Crystal	Symmetry	Theory	Remark	Energy of formation [eV/atom]
Cu2Pt	P-3m1	HSE06 hybrid DFT	doubtful: it includes the strain energy of another functional's geometry	-0.16
CuAgCs2Te2	P-6m2	SevenNet-0 (machine-learned potential)	-	-0.65